First-principles data

We ran HSE06 hybrid DFT on an interstitial tungsten atom (W_i) in diamond cubic elemental silicon (Fd-3m) (charge +1, spin 1/2, about C3v symmetry, nucleus: Si with 4 Si at 2.34 to 2.47 Å and 1 W at 2.44 Å, 2.44 Å from the atom with the most spin, mean of 3 alike) (remark: sensitive to the k-mesh; the isotropic part lacks core polarization) and found that its smallest-magnitude principal value of the ²⁹Si hyperfine tensor is 4.59 MHz, its middle principal silicon-29 HFC value by magnitude is 8.75 MHz and its ²⁹Si principal hyperfine coupling constant of largest magnitude is 8.99 MHz.